DFT results

When HNMe2 adsorbed on a free monolayer of WSe2 (adsorbed without dissociation, 0.66/nm²) is calculated with r2SCAN+rVV10, the net Bader charge of the adsorbate is 0.02 e and the ΔE_vac on adsorption is -0.33 eV.